Computed values

DFT (LDA) run on CoV2Se4 [C2/m], +1% uniaxial strain along [100] finished: density of states within about 0.2 eV of the Fermi level = 0.768 states/eV per atom, energy relative to the unstrained cell = 0.919 meV/atom, uniaxial stress, positive in tension = 1.758 GPa